Relaxed structures from a DFT study of interstitial H in amorphous SnO2

They can include metastable forms and reference structures, such as a clean host or a free molecule. Learned potentials proposed many of the starting structures, and made any amorphous part.

A periodic cell (HO104Sn52, charge +1), relaxed in r2SCAN:
157
Lattice="12.6305 0 0 0 12.6305 0 0 0 12.6305" pbc="T T T"
Sn 2.337 12.361 0.045
Sn 12.031 4.662 0.088
Sn 8.604 5.944 0.132
Sn 4.395 6.509 0.107
O 1.091 1.43 0.251
O 9.766 7.777 0.283
Sn 2.72 3.004 0.35
O 0.556 11.269 0.434
O 6.149 11.806 0.416
O 3.778 1.223 0.451
Sn 5.803 1.077 0.919
Sn 1.095 7.806 0.902
Sn 8.996 11.967 0.851
O 6.821 5.536 1.003
O 1.067 4.013 1.051
O 3.658 4.796 1.115
O 5.876 3.081 1.18
O 12.257 6.397 1.154
O 2.287 9.409 1.339
O 5.04 9.66 1.337
O 11.195 3.498 1.563
O 8.015 10.463 1.692
O 9.706 5.726 1.767
O 7.786 0.68 1.936
O 4.707 7.115 1.946
O 12.287 8.897 2.04
Sn 10.774 7.48 2.06
O 2.442 11.935 2.127
Sn 0.292 2.622 2.331
O 2.168 7.092 2.399
Sn 6.082 10.985 2.406
O 10.309 11.637 2.367
O 2.412 2.325 2.494
O 8.553 3.54 2.498
Sn 0.98 10.502 2.514
Sn 6.726 4.348 2.649
O 5.111 0.192 2.705
Sn 3.709 8.748 2.748
O 0.166 0.786 2.874
O 9.182 8.406 2.897
Sn 3.397 5.699 2.991
Sn 10.371 4.419 3.231
Sn 3.212 0.691 3.39
O 10.269 1.755 3.491
H 2.551 3.406 3.468
Sn 9.171 10.337 3.51
Sn 8.341 1.837 3.588
O 5.152 4.964 3.725
O 12.353 3.927 3.834
Sn 11.262 0.122 3.923
O 6.528 2.572 3.925
O 10.679 6.469 3.934
O 2.112 9.373 3.918
O 4.973 9.973 3.871
O 2.472 4.267 3.999
O 7.511 6 3.952
O 7.346 10.98 4.064
O 12.514 11.082 4.117
O 3.997 7.288 4.38
Sn 8.934 7.321 4.683
O 4.061 1.903 4.792
O 1.335 6.494 4.829
O 9.49 4.054 4.934
Sn 5.808 6.573 4.876
O 9.813 11.719 4.947
O 2.4 12.294 4.928
O 9.43 9.246 5.227
O 6.945 8.206 5.269
Sn 0.922 4.677 5.383
O 7.993 1.173 5.518
Sn 1.675 8.286 5.585
Sn 6.313 10.132 5.575
O 5.461 12.1 5.584
O 12.047 0.653 5.723
Sn 5.939 1.469 5.68
O 1.337 2.664 5.923
Sn 0.592 11.689 6.067
O 1.916 10.243 6.431
Sn 3.642 11.567 6.365
O 9.013 6.384 6.473
O 12.57 8.184 6.466
Sn 3.275 2.752 6.559
O 2.712 4.741 6.635
O 5.325 3.119 6.697
O 5.54 5.869 6.704
Sn 9.677 10.66 6.724
O 12.106 4.368 6.755
Sn 10.054 4.465 6.773
O 4.748 9.849 6.788
O 11.686 10.746 7
O 10.475 2.441 7.07
O 2.917 7.868 7.121
O 3.813 0.841 7.162
Sn 12.499 2.039 7.219
O 7.62 10.563 7.163
Sn 8.731 1.574 7.431
O 8.196 3.618 7.363
O 1.1 0.33 7.647
Sn 3.697 6.143 7.707
O 10.011 8.833 7.729
O 6.784 1.153 7.762
O 9.612 12.397 7.93
Sn 6.41 4.33 7.989
Sn 12.01 9.027 8.117
Sn 8.858 7.223 8.314
O 3.255 11.258 8.35
O 2.564 2.576 8.534
O 10.124 5.508 8.585
Sn 3.789 9.316 8.591
O 4.548 4.648 8.789
Sn 2.77 0.479 8.942
O 4.702 7.501 8.901
O 7.309 5.906 8.952
O 7.371 8.43 8.991
O 12.504 7.326 9.145
O 12.334 2.318 9.15
Sn 7.225 10.424 9.262
O 2.378 5.823 9.38
O 9.219 1.756 9.639
Sn 6.23 1.215 9.726
O 6.534 3.226 9.741
O 2.221 8.954 9.694
O 12.065 10.236 9.652
O 5.289 10.169 9.769
O 9.228 10.399 9.831
Sn 2.97 3.956 9.89
O 7.489 12.303 9.919
O 4.379 0.845 10.032
Sn 9.682 12.369 10.015
Sn 11.173 6.174 10.118
O 9.893 7.704 10.092
Sn 6.206 7.174 10.178
Sn 1.465 7.326 10.437
O 1.7 0.225 10.646
Sn 0.229 1.605 10.915
O 11.55 12.535 10.851
O 0.186 5.655 11.109
O 1.606 3.236 11.16
O 5.467 5.588 11.294
Sn 9.444 2.594 11.424
O 7.243 9.929 11.425
O 4.103 3.44 11.482
O 7.739 7.23 11.499
Sn 9.008 8.966 11.486
O 5.025 8.118 11.626
Sn 12.142 10.531 11.553
O 6.553 1.678 11.736
O 11.392 2.851 11.682
O 10.29 5.239 11.695
Sn 6.113 3.7 11.783
O 0.278 8.545 11.8
O 3.496 11.052 11.803
O 9.258 0.636 12.013
O 8.15 3.954 11.991
Sn 5.235 10.162 11.973
O 2.455 6.919 12.184
O 10.17 10.523 12.311

A periodic cell (HO104Sn52, charge +1), relaxed in HSE06:
157
Lattice="12.6305 0 0 0 12.6305 0 0 0 12.6305" pbc="T T T"
Sn 2.334 12.355 0.036
Sn 12.017 4.663 0.095
Sn 8.609 5.937 0.133
Sn 4.367 6.499 0.071
O 1.12 1.41 0.205
Sn 2.7 2.985 0.324
O 9.742 7.781 0.292
O 0.572 11.245 0.419
O 6.128 11.8 0.43
O 3.773 1.228 0.457
Sn 5.79 1.07 0.909
Sn 1.097 7.801 0.91
Sn 8.995 11.964 0.863
O 1.05 3.98 1.028
O 6.86 5.53 1.02
O 3.642 4.783 1.085
O 12.25 6.405 1.144
O 5.904 3.073 1.159
O 5.049 9.645 1.338
O 2.296 9.39 1.363
O 11.207 3.532 1.6
O 8.003 10.484 1.707
O 9.713 5.734 1.763
O 7.786 0.688 1.925
O 4.682 7.106 1.896
O 12.299 8.89 2.042
Sn 10.771 7.488 2.052
O 2.416 11.949 2.123
Sn 0.295 2.672 2.384
O 2.162 7.063 2.398
Sn 6.066 10.982 2.403
O 10.286 11.64 2.38
O 2.395 2.325 2.509
O 8.561 3.552 2.54
Sn 1 10.486 2.521
Sn 6.737 4.339 2.633
O 5.094 0.187 2.691
O 0.111 0.827 2.828
Sn 3.716 8.728 2.752
Sn 3.423 5.69 2.949
O 9.212 8.432 2.913
Sn 10.369 4.454 3.247
Sn 3.208 0.695 3.384
O 10.244 1.745 3.531
H 2.564 3.43 3.489
Sn 9.152 10.348 3.522
Sn 8.328 1.827 3.576
O 5.176 4.972 3.689
Sn 11.261 0.126 3.914
O 6.523 2.558 3.91
O 12.359 3.962 3.861
O 10.665 6.492 3.921
O 2.112 9.341 3.921
O 4.967 9.97 3.859
O 2.475 4.298 3.987
O 7.521 6.016 3.968
O 7.327 10.975 4.065
O 12.536 11.111 4.098
O 4.026 7.268 4.335
Sn 8.932 7.333 4.688
O 4.058 1.897 4.8
O 1.319 6.505 4.888
Sn 5.816 6.564 4.873
O 9.826 11.707 4.947
O 2.413 12.297 4.917
O 9.527 4.093 4.957
O 9.391 9.255 5.238
O 6.922 8.209 5.267
Sn 0.938 4.687 5.41
O 7.983 1.197 5.516
Sn 1.673 8.296 5.607
Sn 6.307 10.132 5.576
O 5.46 12.108 5.593
O 12.062 0.659 5.706
Sn 5.937 1.472 5.669
O 1.343 2.68 5.941
Sn 0.586 11.693 6.064
O 1.917 10.262 6.404
Sn 3.638 11.574 6.36
O 9.039 6.412 6.482
O 12.589 8.22 6.506
Sn 3.28 2.744 6.568
O 2.726 4.734 6.647
O 5.327 3.103 6.704
O 5.529 5.847 6.686
Sn 9.67 10.663 6.724
O 12.111 4.354 6.762
Sn 10.066 4.469 6.794
O 4.746 9.869 6.782
O 11.677 10.758 7.003
O 10.474 2.442 7.088
O 2.951 7.869 7.101
O 3.795 0.834 7.157
Sn 12.5 2.039 7.213
O 7.615 10.551 7.17
Sn 8.73 1.58 7.424
O 8.204 3.626 7.375
O 1.103 0.335 7.625
Sn 3.706 6.144 7.71
O 10.006 8.851 7.744
O 6.796 1.168 7.764
O 9.591 12.397 7.928
Sn 6.41 4.323 7.989
Sn 11.991 9.045 8.137
Sn 8.861 7.23 8.317
O 3.249 11.248 8.336
O 2.588 2.571 8.535
O 10.133 5.527 8.591
Sn 3.806 9.315 8.587
O 4.554 4.655 8.789
Sn 2.767 0.468 8.931
O 7.302 5.913 8.929
O 4.724 7.502 8.887
O 7.386 8.427 9.013
O 12.352 2.293 9.143
O 12.489 7.344 9.169
Sn 7.227 10.417 9.268
O 2.39 5.825 9.391
Sn 6.227 1.205 9.714
O 9.223 1.744 9.653
O 6.521 3.214 9.733
O 2.251 8.92 9.68
O 12.088 10.225 9.674
O 5.296 10.161 9.768
Sn 2.973 3.954 9.88
O 9.217 10.408 9.856
O 7.482 12.297 9.903
O 4.386 0.825 9.996
Sn 9.673 12.369 10.009
Sn 11.165 6.187 10.132
O 9.889 7.71 10.097
Sn 6.214 7.163 10.176
Sn 1.456 7.328 10.437
O 1.698 0.221 10.62
Sn 0.232 1.597 10.908
O 11.531 12.532 10.851
O 1.609 3.233 11.14
O 0.167 5.655 11.114
O 5.491 5.579 11.312
Sn 9.445 2.564 11.434
O 7.235 9.917 11.431
O 4.098 3.443 11.471
O 7.747 7.212 11.49
Sn 8.996 8.96 11.491
O 5.029 8.103 11.613
Sn 12.127 10.527 11.566
O 6.526 1.663 11.723
O 11.383 2.841 11.697
O 10.289 5.25 11.703
Sn 6.113 3.679 11.767
O 0.294 8.548 11.812
O 3.513 11.054 11.827
O 9.242 0.617 12.02
O 8.157 3.928 11.976
Sn 5.235 10.145 11.98
O 2.445 6.925 12.175
O 10.166 10.508 12.321

A periodic cell (HO104Sn52, charge +1), relaxed in r2SCAN:
157
Lattice="12.6305 0 0 0 12.6305 0 0 0 12.6305" pbc="T T T"
Sn 12.065 4.601 0.123
Sn 8.604 5.914 0.127
O 1.174 1.33 0.162
Sn 4.395 6.464 0.151
O 3.841 1.118 0.299
Sn 2.716 2.89 0.32
O 9.776 7.744 0.28
O 0.573 11.222 0.407
O 6.149 11.758 0.418
Sn 9.033 11.998 0.823
Sn 5.793 1.034 0.897
Sn 1.072 7.79 0.862
O 1.152 4.035 1.026
O 6.791 5.512 0.988
O 3.664 4.773 1.12
O 5.862 3.046 1.175
O 12.241 6.383 1.159
O 2.317 9.365 1.3
O 5.078 9.603 1.348
O 11.383 3.59 1.737
O 8.069 10.501 1.69
O 9.634 5.725 1.806
O 7.777 0.671 1.923
O 4.711 7.016 2.02
O 12.289 8.885 2.032
Sn 10.757 7.461 2.071
O 2.439 11.927 2.092
O 2.623 2.331 2.316
O 10.372 11.741 2.322
O 2.157 7.095 2.357
Sn 6.095 10.966 2.408
O 8.536 3.49 2.457
Sn 1.022 10.467 2.455
Sn 6.724 4.317 2.608
O 5.098 0.175 2.699
Sn 3.729 8.681 2.725
Sn 0.634 3.058 2.752
O 9.17 8.444 2.886
Sn 3.169 5.569 2.986
O 0.373 1.154 3.126
Sn 3.175 0.732 3.34
Sn 10.302 4.387 3.26
O 10.24 1.823 3.545
Sn 9.232 10.398 3.485
Sn 8.307 1.799 3.582
Sn 11.369 0.259 3.842
O 4.946 4.685 3.755
O 6.513 2.595 3.941
O 2.035 4.216 3.878
O 7.327 5.958 3.899
O 2.158 9.375 3.889
O 5.018 9.903 3.874
O 10.61 6.5 3.951
O 12.573 11.184 4.012
O 12.135 4.027 4.144
O 7.375 10.994 4.051
H 4.741 3.801 4.153
O 3.943 7.158 4.375
Sn 8.887 7.359 4.669
O 4.034 2.014 4.766
O 1.353 6.561 4.799
O 9.334 4.138 4.944
Sn 5.75 6.613 4.913
O 9.901 11.758 4.887
O 2.435 12.328 4.914
O 9.414 9.288 5.208
O 6.955 8.194 5.257
O 7.977 1.172 5.517
Sn 0.828 4.822 5.519
Sn 1.706 8.318 5.581
Sn 6.357 10.149 5.566
O 5.475 12.109 5.557
O 12.021 0.605 5.748
Sn 5.919 1.469 5.741
Sn 0.606 11.666 5.997
O 1.207 2.769 6.074
Sn 3.667 11.555 6.33
O 1.951 10.253 6.385
O 2.749 4.773 6.549
O 8.951 6.432 6.464
O 12.612 8.193 6.474
Sn 3.208 2.754 6.556
O 5.299 3.15 6.687
Sn 10.05 4.551 6.742
O 5.53 5.868 6.709
Sn 9.712 10.698 6.683
O 4.79 9.843 6.768
O 12.029 4.8 6.89
O 10.531 2.52 7.015
O 11.716 10.729 6.962
O 3.836 0.852 7.118
O 2.972 7.877 7.092
O 7.651 10.581 7.153
Sn 12.477 1.889 7.279
Sn 8.773 1.629 7.403
O 8.211 3.638 7.377
O 1.143 0.273 7.608
Sn 3.691 6.138 7.72
O 10.008 8.849 7.714
O 6.81 1.189 7.754
O 9.657 12.445 7.897
Sn 6.409 4.321 8
Sn 12.003 9.012 8.116
Sn 8.852 7.243 8.323
O 3.302 11.246 8.309
O 2.562 2.555 8.536
O 10.034 5.521 8.629
Sn 3.813 9.307 8.586
O 4.53 4.633 8.786
Sn 2.797 0.453 8.919
O 7.28 5.907 8.948
O 4.691 7.482 8.925
O 7.359 8.422 8.995
O 12.484 7.308 9.148
O 12.266 2.214 9.186
O 2.342 5.796 9.343
Sn 7.247 10.413 9.259
O 9.23 1.781 9.613
O 2.209 8.925 9.637
O 12.086 10.246 9.623
Sn 6.251 1.211 9.72
O 6.527 3.221 9.742
O 5.311 10.143 9.767
O 9.244 10.413 9.826
Sn 2.956 3.944 9.895
O 7.507 12.301 9.89
O 4.407 0.806 9.995
Sn 9.686 12.386 9.993
Sn 11.157 6.154 10.129
O 9.909 7.722 10.103
Sn 6.199 7.149 10.197
Sn 1.458 7.308 10.42
O 1.698 0.136 10.566
Sn 0.25 1.539 10.943
O 11.538 12.507 10.867
O 1.581 3.211 11.134
O 0.17 5.642 11.125
O 5.449 5.56 11.301
Sn 9.473 2.63 11.395
O 7.26 9.911 11.421
O 4.088 3.409 11.475
O 7.75 7.204 11.497
Sn 9.022 8.955 11.5
Sn 12.136 10.517 11.529
O 6.557 1.659 11.727
O 10.29 5.17 11.705
O 5.039 8.078 11.66
O 11.411 2.796 11.761
Sn 6.097 3.676 11.782
O 0.266 8.53 11.768
O 3.498 10.944 11.761
O 9.244 0.658 11.975
O 8.132 3.938 11.991
Sn 5.255 10.115 11.978
O 2.458 6.906 12.164
O 10.181 10.503 12.318
Sn 2.377 12.293 12.617

A periodic cell (HO104Sn52, charge +1), relaxed in HSE06:
157
Lattice="12.6305 0 0 0 12.6305 0 0 0 12.6305" pbc="T T T"
O 1.172 1.318 0.137
Sn 12.046 4.614 0.129
Sn 8.608 5.913 0.132
Sn 4.362 6.459 0.115
O 3.83 1.123 0.3
Sn 2.7 2.88 0.307
O 9.741 7.76 0.3
O 0.585 11.204 0.395
O 6.132 11.753 0.431
Sn 9.034 11.994 0.844
Sn 5.781 1.029 0.885
Sn 1.07 7.794 0.872
O 1.128 4.007 1.006
O 6.829 5.503 1.006
O 3.643 4.768 1.09
O 12.231 6.4 1.148
O 5.888 3.038 1.16
O 2.32 9.354 1.324
O 5.082 9.594 1.347
O 11.376 3.616 1.746
O 8.056 10.519 1.708
O 9.645 5.734 1.803
O 7.779 0.679 1.919
O 4.681 7.011 1.967
O 12.297 8.885 2.037
Sn 10.752 7.473 2.066
O 2.415 11.94 2.089
O 2.604 2.319 2.309
O 10.354 11.733 2.34
O 2.144 7.076 2.36
Sn 6.08 10.962 2.405
O 8.547 3.504 2.494
Sn 1.039 10.458 2.469
Sn 6.739 4.315 2.603
O 5.084 0.17 2.682
Sn 0.63 3.07 2.747
Sn 3.732 8.665 2.725
Sn 3.189 5.563 2.949
O 9.195 8.467 2.907
O 0.337 1.18 3.116
Sn 3.178 0.734 3.336
Sn 10.311 4.418 3.27
Sn 9.211 10.406 3.503
Sn 8.303 1.799 3.574
O 10.223 1.797 3.555
O 4.96 4.675 3.713
Sn 11.368 0.257 3.844
O 6.515 2.59 3.932
O 2.038 4.241 3.855
O 7.33 5.964 3.913
O 10.594 6.52 3.941
O 2.16 9.347 3.894
O 5.016 9.897 3.861
O 12.589 11.2 4.007
H 4.756 3.797 4.112
O 12.153 4.055 4.128
O 7.355 10.991 4.053
O 3.977 7.133 4.329
Sn 8.885 7.369 4.675
O 4.036 2.01 4.773
O 1.359 6.57 4.852
Sn 5.761 6.609 4.921
O 9.908 11.742 4.895
O 2.449 12.329 4.901
O 9.373 4.159 4.958
O 9.378 9.294 5.224
O 6.94 8.197 5.255
O 7.973 1.201 5.516
Sn 0.842 4.821 5.515
Sn 1.708 8.325 5.602
Sn 6.351 10.151 5.569
O 5.475 12.121 5.568
O 12.029 0.604 5.742
Sn 5.923 1.474 5.733
Sn 0.598 11.663 6.002
O 1.213 2.778 6.086
Sn 3.663 11.567 6.327
O 1.955 10.271 6.36
O 8.969 6.453 6.47
O 0.002 8.232 6.511
Sn 3.214 2.75 6.56
O 2.753 4.761 6.567
O 5.304 3.132 6.699
O 5.518 5.845 6.696
Sn 9.704 10.698 6.688
Sn 10.062 4.555 6.755
O 4.786 9.864 6.76
O 12.032 4.795 6.867
O 10.534 2.52 7.038
O 11.705 10.738 6.973
O 3.816 0.848 7.115
O 3.006 7.875 7.075
O 7.644 10.567 7.161
Sn 12.483 1.886 7.27
Sn 8.774 1.634 7.4
O 8.22 3.644 7.389
O 1.146 0.275 7.592
Sn 3.694 6.135 7.726
O 10.006 8.861 7.729
O 6.824 1.204 7.756
O 9.634 12.442 7.898
Sn 6.411 4.314 8.003
Sn 11.987 9.027 8.136
Sn 8.856 7.248 8.327
O 3.295 11.238 8.299
O 2.587 2.551 8.535
O 10.049 5.549 8.629
Sn 3.828 9.305 8.58
O 4.537 4.638 8.788
Sn 2.796 0.445 8.912
O 7.273 5.912 8.929
O 4.715 7.482 8.908
O 7.375 8.419 9.015
O 12.294 2.194 9.173
O 12.472 7.327 9.171
Sn 7.245 10.407 9.265
O 2.361 5.795 9.363
O 9.232 1.764 9.632
O 2.24 8.89 9.626
O 12.104 10.232 9.648
Sn 6.253 1.205 9.709
O 6.518 3.212 9.74
O 5.316 10.135 9.763
O 9.23 10.42 9.846
Sn 2.963 3.936 9.889
O 7.498 12.295 9.877
O 4.417 0.794 9.959
Sn 9.676 12.382 9.988
Sn 11.148 6.172 10.144
O 9.903 7.733 10.112
Sn 6.206 7.139 10.195
Sn 1.45 7.309 10.422
O 1.702 0.149 10.554
Sn 0.248 1.538 10.934
O 11.522 12.506 10.861
O 1.593 3.197 11.121
O 0.153 5.642 11.127
O 5.472 5.555 11.321
Sn 9.465 2.59 11.413
O 7.249 9.899 11.426
O 4.088 3.415 11.472
O 7.755 7.187 11.49
Sn 9.007 8.951 11.506
Sn 12.12 10.515 11.543
O 5.04 8.066 11.646
O 6.54 1.649 11.717
O 10.29 5.205 11.721
O 11.395 2.806 11.751
Sn 6.101 3.661 11.775
O 0.279 8.536 11.781
O 3.513 10.953 11.787
O 9.235 0.634 11.989
O 8.145 3.918 11.977
Sn 5.252 10.1 11.985
O 2.445 6.919 12.16
O 10.174 10.494 12.322
Sn 2.37 12.29 12.615

A periodic cell (HO104Sn52, charge -1), relaxed in r2SCAN:
157
Lattice="12.6305 0 0 0 12.6305 0 0 0 12.6305" pbc="T T T"
O 1.17 1.323 0.14
Sn 12.065 4.592 0.085
Sn 8.583 5.871 0.122
Sn 4.383 6.481 0.145
O 9.806 7.727 0.199
O 3.834 1.11 0.296
Sn 2.714 2.877 0.296
O 0.566 11.21 0.421
O 6.114 11.78 0.469
Sn 8.992 11.963 0.827
Sn 5.787 1.047 0.932
Sn 1.105 7.755 0.889
O 1.153 4.023 0.986
O 6.767 5.462 0.987
O 3.684 4.766 1.083
O 12.251 6.367 1.117
O 5.823 3.04 1.193
O 2.329 9.338 1.327
O 5.077 9.615 1.394
O 11.392 3.61 1.722
O 8.025 10.499 1.742
O 9.647 5.72 1.751
O 7.771 0.676 1.941
O 4.71 7.061 1.992
Sn 10.762 7.465 1.993
O 12.307 8.867 2.02
O 2.431 11.918 2.09
O 2.622 2.331 2.298
O 10.358 11.696 2.32
O 8.514 3.518 2.444
O 2.164 7.026 2.389
Sn 1.016 10.455 2.457
Sn 6.065 10.994 2.457
O 5.072 0.195 2.726
Sn 0.646 3.067 2.73
Sn 6.67 4.304 2.651
Sn 3.723 8.681 2.779
O 9.236 8.457 2.876
Sn 3.291 5.536 2.97
O 0.392 1.155 3.105
Sn 10.309 4.417 3.234
Sn 3.14 0.732 3.348
O 10.262 1.761 3.39
Sn 9.207 10.397 3.507
Sn 8.35 1.844 3.599
O 5.061 4.897 3.743
Sn 11.384 0.242 3.827
O 2.054 4.249 3.827
O 6.526 2.566 3.937
O 7.476 5.926 3.949
O 10.651 6.469 3.853
O 2.105 9.357 3.896
O 4.93 9.998 3.914
O 12.574 11.188 4.015
O 12.156 4.022 4.131
O 7.357 11.011 4.092
O 3.934 7.25 4.4
Sn 8.921 7.33 4.631
O 4.04 1.916 4.779
Sn 5.758 6.546 4.818
O 9.408 3.93 4.909
O 1.268 6.567 4.875
O 9.913 11.746 4.903
O 2.416 12.307 4.913
O 6.899 8.22 4.981
O 9.364 9.275 5.227
O 7.982 1.151 5.515
Sn 0.896 4.768 5.49
Sn 1.69 8.327 5.604
Sn 6.343 10.109 5.578
O 5.487 12.095 5.602
O 12.029 0.674 5.721
Sn 5.92 1.468 5.677
O 1.316 2.707 5.954
Sn 0.602 11.727 6.025
O 9.365 6.361 6.327
Sn 3.666 11.548 6.329
O 1.93 10.273 6.392
Sn 3.265 2.753 6.524
O 2.77 4.776 6.55
O 12.585 8.243 6.484
O 5.315 3.123 6.697
Sn 10.068 4.466 6.721
O 5.548 5.883 6.676
Sn 9.706 10.694 6.703
O 4.78 9.829 6.795
O 12.127 4.383 6.909
O 10.467 2.446 7.049
O 11.722 10.788 6.987
O 3.813 0.835 7.131
H 7.55 7.814 7.08
O 2.929 7.891 7.136
Sn 12.488 2.053 7.227
O 7.622 10.542 7.189
O 8.177 3.629 7.344
Sn 8.718 1.597 7.417
O 1.11 0.344 7.61
Sn 3.723 6.166 7.692
O 6.775 1.167 7.763
O 10.034 8.93 7.76
O 9.602 12.423 7.921
Sn 6.404 4.334 8.002
Sn 12.007 9.056 8.135
Sn 8.765 7.288 8.166
O 3.273 11.246 8.316
O 2.559 2.588 8.501
O 10.018 5.481 8.568
Sn 3.811 9.324 8.623
O 4.528 4.654 8.771
Sn 2.767 0.471 8.895
O 4.749 7.516 8.886
O 7.263 5.889 8.997
O 12.461 7.318 9.138
O 12.273 2.231 9.168
O 2.356 5.822 9.338
Sn 7.225 10.454 9.29
O 7.484 8.489 9.42
O 9.227 1.792 9.633
Sn 6.212 1.227 9.73
O 2.226 8.916 9.687
O 12.131 10.25 9.666
O 6.503 3.228 9.75
O 5.297 10.186 9.803
O 9.233 10.45 9.85
Sn 2.948 3.961 9.872
O 7.486 12.336 9.915
O 4.368 0.816 9.992
O 9.845 7.657 10.042
Sn 9.674 12.405 10.018
Sn 11.103 6.13 10.071
Sn 6.197 7.134 10.225
Sn 1.42 7.303 10.422
O 1.693 0.128 10.555
Sn 0.244 1.527 10.913
O 11.527 12.505 10.885
O 1.577 3.207 11.107
O 0.13 5.629 11.073
O 5.406 5.556 11.297
Sn 9.479 2.636 11.411
O 4.077 3.393 11.447
Sn 8.943 8.905 11.416
O 7.673 7.19 11.618
O 7.28 10.038 11.556
Sn 12.09 10.486 11.576
O 6.52 1.663 11.74
O 10.265 5.106 11.663
O 5.014 8.095 11.659
O 11.42 2.767 11.77
Sn 6.074 3.681 11.813
O 0.276 8.517 11.799
O 3.497 10.928 11.793
O 9.232 0.657 12
O 8.109 3.912 11.998
Sn 5.268 10.124 12.028
O 2.442 6.876 12.156
O 10.144 10.466 12.324
Sn 2.37 12.288 12.612

A periodic cell (HO104Sn52, charge -1), relaxed in HSE06:
157
Lattice="12.6305 0 0 0 12.6305 0 0 0 12.6305" pbc="T T T"
O 1.165 1.316 0.117
Sn 12.042 4.607 0.093
Sn 8.588 5.87 0.128
Sn 4.352 6.473 0.116
O 9.769 7.749 0.227
O 3.82 1.117 0.293
Sn 2.699 2.873 0.284
O 0.573 11.196 0.41
O 6.096 11.773 0.476
Sn 9.001 11.955 0.847
Sn 5.774 1.039 0.913
Sn 1.1 7.761 0.898
O 1.128 3.999 0.967
O 6.805 5.452 1.002
O 3.665 4.762 1.065
O 12.241 6.385 1.109
O 5.849 3.03 1.173
O 2.329 9.332 1.35
O 5.079 9.607 1.39
O 11.384 3.629 1.73
O 9.655 5.727 1.751
O 8.016 10.513 1.756
O 7.772 0.679 1.927
O 4.684 7.058 1.946
Sn 10.755 7.475 1.994
O 12.313 8.869 2.026
O 2.405 11.933 2.088
O 2.601 2.316 2.291
O 10.342 11.688 2.339
O 2.157 7.013 2.384
Sn 6.054 10.988 2.449
O 8.522 3.528 2.479
Sn 1.028 10.449 2.471
Sn 6.682 4.3 2.641
O 5.061 0.188 2.705
Sn 0.645 3.077 2.724
Sn 3.726 8.667 2.776
Sn 3.309 5.539 2.946
O 9.257 8.476 2.902
O 0.353 1.182 3.096
Sn 10.318 4.442 3.244
Sn 3.148 0.733 3.343
O 10.238 1.736 3.409
Sn 9.19 10.4 3.525
Sn 8.336 1.834 3.579
O 5.085 4.911 3.708
Sn 11.382 0.242 3.833
O 2.067 4.268 3.809
O 10.639 6.487 3.844
O 6.523 2.558 3.922
O 2.108 9.332 3.901
O 4.936 9.986 3.897
O 7.486 5.944 3.964
O 12.59 11.206 4.011
O 12.181 4.054 4.109
O 7.34 11.003 4.09
O 3.963 7.23 4.359
Sn 8.922 7.335 4.644
O 4.041 1.91 4.787
Sn 5.768 6.539 4.822
O 9.453 3.951 4.923
O 1.273 6.571 4.928
O 9.918 11.728 4.911
O 2.428 12.314 4.903
O 6.886 8.217 5.014
O 9.337 9.279 5.241
O 7.976 1.18 5.509
Sn 0.915 4.761 5.483
Sn 1.692 8.335 5.621
Sn 6.336 10.109 5.578
O 5.483 12.105 5.603
O 12.036 0.676 5.718
Sn 5.921 1.473 5.667
O 1.327 2.714 5.964
Sn 0.598 11.73 6.031
O 9.386 6.37 6.333
Sn 3.663 11.562 6.327
O 1.935 10.293 6.366
Sn 3.271 2.746 6.532
O 12.612 8.274 6.524
O 2.775 4.764 6.566
O 5.319 3.109 6.702
Sn 10.078 4.475 6.733
O 5.536 5.865 6.666
Sn 9.701 10.691 6.707
O 4.776 9.854 6.789
O 12.13 4.365 6.881
O 11.716 10.796 6.993
O 3.801 0.831 7.13
O 10.467 2.453 7.076
H 7.572 7.809 7.09
O 2.966 7.89 7.113
Sn 12.49 2.06 7.217
O 7.615 10.532 7.195
Sn 8.719 1.603 7.407
O 8.183 3.636 7.355
O 1.116 0.351 7.595
Sn 3.726 6.161 7.697
O 6.79 1.18 7.763
O 10.037 8.941 7.77
O 9.582 12.42 7.918
Sn 6.405 4.328 8.003
Sn 8.778 7.29 8.174
Sn 11.997 9.072 8.154
O 3.264 11.238 8.307
O 2.587 2.582 8.503
O 10.038 5.512 8.571
Sn 3.821 9.32 8.614
O 4.532 4.656 8.772
Sn 2.765 0.463 8.89
O 4.756 7.513 8.882
O 7.253 5.889 8.985
O 12.307 2.225 9.154
O 12.45 7.338 9.164
Sn 7.22 10.441 9.292
O 2.369 5.818 9.355
O 7.481 8.483 9.424
Sn 6.215 1.218 9.716
O 9.224 1.769 9.651
O 6.493 3.216 9.745
O 2.247 8.882 9.667
O 12.145 10.242 9.688
O 5.296 10.175 9.797
Sn 2.955 3.953 9.868
O 9.216 10.451 9.869
O 7.474 12.323 9.899
O 4.379 0.803 9.96
Sn 9.664 12.394 10.009
Sn 11.096 6.152 10.091
O 9.845 7.675 10.052
Sn 6.201 7.125 10.222
Sn 1.415 7.302 10.424
O 1.694 0.144 10.545
Sn 0.239 1.531 10.904
O 11.511 12.511 10.873
O 1.59 3.195 11.097
O 0.116 5.63 11.078
O 5.43 5.55 11.318
Sn 9.464 2.584 11.43
O 4.077 3.403 11.448
Sn 8.925 8.9 11.425
O 7.686 7.169 11.602
O 5.018 8.081 11.65
O 7.262 10.017 11.558
Sn 12.078 10.486 11.587
O 6.508 1.653 11.726
O 10.268 5.156 11.685
O 11.397 2.782 11.754
Sn 6.08 3.667 11.8
O 0.288 8.525 11.809
O 3.506 10.939 11.818
O 9.223 0.627 12.011
O 8.126 3.893 11.983
Sn 5.26 10.108 12.03
O 2.43 6.891 12.154
O 10.141 10.466 12.325
Sn 2.359 12.289 12.612
